{"compound": "BaNi2F6", "space_group": "P4/m", "method": "r2SCAN+U", "crystallographic density Dx [g/cm³]": 4.90, "formation energy ΔEcp relative to the most competing phases [meV/atom]": 41}
{"compound": "YNiZnSi2", "space_group": "I-4m2", "method": "r2SCAN", "crystallographic density Dx [g/cm³]": 5.71, "formation energy ΔEcp relative to the most competing phases [meV/atom]": 27, "cohesion energy [eV atom⁻¹]": 4.59, "total DOS at the Fermi energy [per eV per atom]": 0.22}
{"compound": "CoY₃O", "space_group": "#62", "method": "r2SCAN", "crystallographic density Dx [g/cm³]": 5.75, "cohesion energy [eV atom⁻¹]": 5.29, "total DOS at the Fermi energy [per eV per atom]": 0.666}
{"compound": "Ca₂Na₂N", "space_group": "#164", "method": "r2SCAN+rVV10", "crystallographic density Dx [g/cm³]": 1.63, "formation energy ΔEcp relative to the most competing phases [meV/atom]": 13, "cohesion energy [eV atom⁻¹]": 2.84, "total DOS at the Fermi energy [per eV per atom]": 0.34}
{"compound": "SnGe₃O₈", "space_group": "#65", "method": "r2SCAN", "crystallographic density Dx [g/cm³]": 6.44, "formation energy ΔEcp relative to the most competing phases [meV/atom]": 38, "cohesion energy [eV atom⁻¹]": 4.93}
{"compound": "Li₃B₃Te₂O₁₂", "space_group": "#230", "method": "r2SCAN", "crystallographic density Dx [g/cm³]": 4.80, "formation energy ΔEcp relative to the most competing phases [meV/atom]": 76, "cohesion energy [eV atom⁻¹]": 4.96}
{"compound": "BO", "space_group": "#58", "method": "r2SCAN", "crystallographic density Dx [g/cm³]": 2.03, "formation energy ΔEcp relative to the most competing phases [meV/atom]": 208, "cohesion energy [eV atom⁻¹]": 6.42}
{"compound": "AlB2-type HfB₂", "space_group": "#191", "method": "r2SCAN+rVV10", "crystallographic density Dx [g/cm³]": 11.27, "formation energy ΔEcp relative to the most competing phases [meV/atom]": -276, "cohesion energy [eV atom⁻¹]": 7.53, "total DOS at the Fermi energy [per eV per atom]": 0.09, "lab value": "density = 11.19 g/cm³ (hexagonal, theoretical density), cohesive energy = 494 kcal/mol, or 7.14 eV per atom (derived from formation enthalpy at 298 K)"}
{"compound": "CoFe₂As₂P₄", "space_group": "#61", "method": "r2SCAN", "crystallographic density Dx [g/cm³]": 6.10, "formation energy ΔEcp relative to the most competing phases [meV/atom]": 50, "cohesion energy [eV atom⁻¹]": 4.06}
{"compound": "MgBi₂Y₆NaTe₆", "space_group": "#156", "method": "r2SCAN+rVV10", "crystallographic density Dx [g/cm³]": 5.99, "cohesion energy [eV atom⁻¹]": 4.46, "total DOS at the Fermi energy [per eV per atom]": 0.33}
{"compound": "AlY₃Te₆", "space_group": "#36", "method": "r2SCAN+rVV10", "crystallographic density Dx [g/cm³]": 5.45, "formation energy ΔEcp relative to the most competing phases [meV/atom]": 44, "cohesion energy [eV atom⁻¹]": 4.52}
{"compound": "Sr₂Si₅N₈", "space_group": "#31", "method": "r2SCAN", "crystallographic density Dx [g/cm³]": 3.90, "formation energy ΔEcp relative to the most competing phases [meV/atom]": -48, "cohesion energy [eV atom⁻¹]": 5.74}
{"compound": "Al₂TbC₂", "space_group": "#164", "method": "r2SCAN", "crystallographic density Dx [g/cm³]": 6.12, "formation energy ΔEcp relative to the most competing phases [meV/atom]": 20, "total DOS at the Fermi energy [per eV per atom]": 0.19}
{"compound": "Y₂SeI₂", "space_group": "#164", "method": "r2SCAN+rVV10", "crystallographic density Dx [g/cm³]": 5.42, "formation energy ΔEcp relative to the most competing phases [meV/atom]": -43, "cohesion energy [eV atom⁻¹]": 4.61, "total DOS at the Fermi energy [per eV per atom]": 0.32}
{"compound": "FeTe", "space_group": "#119", "method": "r2SCAN+rVV10", "crystallographic density Dx [g/cm³]": 5.53, "formation energy ΔEcp relative to the most competing phases [meV/atom]": 197, "cohesion energy [eV atom⁻¹]": 3.62, "lab value": "FeTe (P4/nmm): density = 6.8 g/cm³, cohesive energy = 650 kJ/mol (heats of formation)"}
{"compound": "geversite (PtSb₂)", "method": "r2SCAN+rVV10", "crystallographic density Dx [g/cm³]": 10.71, "formation energy ΔEcp relative to the most competing phases [meV/atom]": -199, "cohesion energy [eV atom⁻¹]": 4.43, "total DOS at the Fermi energy [per eV per atom]": 0.04, "lab value": "density = 10.97 g/cm³ (geversite, X-ray density)"}
{"compound": "Ti₃HfPb₄O₁₂", "space_group": "#166", "method": "HSE06", "crystallographic density Dx [g/cm³]": 8.08, "formation energy ΔEcp relative to the most competing phases [meV/atom]": 230}
{"compound": "MgCuGe", "space_group": "P4/nmm", "method": "r2SCAN+rVV10", "crystallographic density Dx [g/cm³]": 5.49, "cohesion energy [eV atom⁻¹]": 3.53, "total DOS at the Fermi energy [per eV per atom]": 0.276}
{"compound": "Be₂MgScB₈", "space_group": "#38", "method": "r2SCAN", "crystallographic density Dx [g/cm³]": 2.85, "formation energy ΔEcp relative to the most competing phases [meV/atom]": 39, "cohesion energy [eV atom⁻¹]": 5.54, "total DOS at the Fermi energy [per eV per atom]": 0.15}
{"compound": "Pt3In2Sb", "space_group": "C2/c", "method": "r2SCAN+rVV10", "crystallographic density Dx [g/cm³]": 12.86, "formation energy ΔEcp relative to the most competing phases [meV/atom]": 7, "cohesion energy [eV atom⁻¹]": 4.95, "total DOS at the Fermi energy [per eV per atom]": 0.37}
{"compound": "Ga₃OCl₅", "space_group": "#2", "method": "r2SCAN+rVV10", "crystallographic density Dx [g/cm³]": 2.91, "cohesion energy [eV atom⁻¹]": 3.45}
{"compound": "La4Ir6O19", "space_group": "I23", "method": "PBEsol", "crystallographic density Dx [g/cm³]": 9.17, "total DOS at the Fermi energy [per eV per atom]": 0.50}
{"compound": "Ba3Al4O9", "space_group": "P-31c", "method": "r2SCAN", "crystallographic density Dx [g/cm³]": 3.99, "formation energy ΔEcp relative to the most competing phases [meV/atom]": 133, "cohesion energy [eV atom⁻¹]": 6.02}
{"compound": "La₂HPO₂", "space_group": "#63", "method": "r2SCAN+D4", "crystallographic density Dx [g/cm³]": 5.44, "formation energy ΔEcp relative to the most competing phases [meV/atom]": 2}